Computed values

Crystal, Symmetry, Functional, Remark, Result
Ag2ZnPbS4, I-4, HSE06, -, calculated smallest valence-to-conduction band gap at the same k-point 0.805 eV
VWS4, Amm2, vdW-DF-cx, -, mean atomic volume 17.4 Å3/atom
LaAu2ZnAl2, P-3m1, SevenNet-0 (machine-learned potential), -, mean atomic volume 20.3 Å3/atom
HfTa4NbC6, P3m1, r2SCAN, -, density of states N(E) averaged over approximately E_F ± 0.4 eV 0.290 states/eV per atom
TiNbIr6, P4/mmm, HSE06, -, mean atomic volume 14.4 Å3/atom
intermetallic HfIn₅, Cmmm, vdW-DF3-opt2, -, formation enthalpy 0.03 eV atom⁻¹
TiPtO₄ (titanium platinum oxide), I4₁md, rSCAN, -, calculated smallest valence-to-conduction band gap at the same k-point 1.030 eV
SrPtO3, Imma, AM05, doubtful: it includes the strain energy of another functional's geometry, formation enthalpy -1.43 eV atom⁻¹
NbV7Ru4, Cm, PBEsol, -, crystal density 8.822 g cm⁻³; average nearest-neighbour interatomic distance 2.556 Å; unit-cell parameter a 8.429 Å; lattice constant b 8.434 Å; unit cell dimension c 4.986 Å; lattice parameter β (conventional cell) 114.9 degrees
Y₃GaSe₂ (yttrium gallium selenide), Immm, r2SCAN, -, mean atomic volume 24.7 Å3/atom
Ca2TiSnO6, Fm-3m, MS2, doubtful, electron effective mass m* 2.34 m0
ZnIrF₆ (zinc iridium fluoride), R-3, r²SCAN+rVV10, -, mean atomic volume 12.0 Å3/atom